Calculated properties

formula  case  method  remark  ground-state partial charge on Cl from Bader analysis [e]  Q_Bader of Cl (final state, incl. core-hole charge) [e]  number of electrons gained by the adsorbate on core-hole formation from Bader analysis, which overestimates the charge transfer
am-HfO2 with a surface F concentration of 6.7 at./nm²  Cl atom (bonded to H, and to Hf of the surface; donating an H bond to F) of intact adsorbed HCl, 0.84 nm⁻² coverage  r²SCAN on r²SCAN+rVV10 geometries  one small patch, and a learned potential made the glass; the surface is metastable, as it has a lower form; at best metastable, as a reacted form is lower  -0.38  0.22  0.15